Within r²SCAN, the (001) surface of Pt5P2 (space group C2/c) (ending in Pt over Pt and P) is found to have a mean of the two principal surface stresses (tension positive) of 0.6 N/m. Within r²SCAN, a Pt2Si3(10-10) slab (space group #194) (terminated by a half-occupied layer of Si over PtSi) is found to have a mean of the two principal surface stresses (tension positive) of -0.8 N/m. The (011) surface of Ca3Cu2O5 (space group Immm) (ending in half a plane of O over Cu, O and Ca) was studied in r²SCAN, where its mean of the two principal surface stresses (tension positive) equals -0.1 N/m. a Zr5Te4(310) slab (space group #87) (terminated by Te (out of ZrTe) over Zr, Te, Zr (out of ZrTe) and Zr) was studied in r²SCAN, where its mean of the two principal surface stresses (tension positive) equals -0.2 N/m. Within r²SCAN, a BaZn13(111) slab (space group #226) (terminated by a half-occupied layer of Ba over 3 Zn) is found to have a mean of the two principal surface stresses (tension positive) of 0.7 N/m. Within r2SCAN+rVV10, the (01-111) surface of TaSe2 (space group R-3m) (ending in Se over Se, Ta and Se) is found to have a mean of the two principal surface stresses (tension positive) of 0.3 N/m. Within r²SCAN, the (110) surface of SrMg4Ag2 (space group P42/mnm) (ending in Ag (out of Mg2Ag) over 2 Mg (out of Mg2Ag) and 2 Mg) is found to have a mean of the two principal surface stresses (tension positive) of 0.1 N/m. The (110) surface of Pt3Pb2Se2 (space group Cmcm) (ending in Se over Pb) was studied in r²SCAN, where its mean of the two principal surface stresses (tension positive) equals 0.4 N/m.